r2SCAN+rVV10 run on iron molybdenum telluride (FeMoTe2) (P3m1) finished: size of the spin moment per iron atom with spin-orbit interaction included = 1.40 μ_B
r²SCAN run on Nb14WMn intermetallic (P4/mmm) finished: size of the spin moment per manganese atom with spin-orbit interaction included = 3.44 μ_B
r2SCAN+rVV10 run on rubidium rhodium uranium selenide (Rb2Rh2USe6) (C2/m) finished: size of the spin moment per uranium atom with spin-orbit interaction included = 1.72 μ_B
r²SCAN run on MgCoIr intermetallic (Imma) finished: size of the spin moment per cobalt atom with spin-orbit interaction included = 1.71 μ_B
r²SCAN run on MgFeIr2 intermetallic (Fm-3m) finished: size of the spin moment per iron atom with spin-orbit interaction included = 3.40 μ_B, size of the spin moment per iridium atom with spin-orbit interaction included = 0.45 μ_B, total ms (with SOC) = 4.15 μB per formula unit
r²SCAN run on scandium neptunium sulfide (Sc3NpS6) (P2_1/m) finished: size of the spin moment per neptunium atom with spin-orbit interaction included = 3.48 μ_B, total ms (with SOC) = 3.87 μB per formula unit
r2SCAN+rVV10 run on francium europium manganese selenide (FrEuMnSe3) (Cmcm) finished: size of the spin moment per europium atom with spin-orbit interaction included = 6.48 μ_B, size of the spin moment per manganese atom with spin-orbit interaction included = 4.08 μ_B, total ms (with SOC) = 10.98 μB per formula unit
r²SCAN run on V6CoIr intermetallic (Pm-3) finished: size of the spin moment per cobalt atom with spin-orbit interaction included = 0.75 μ_B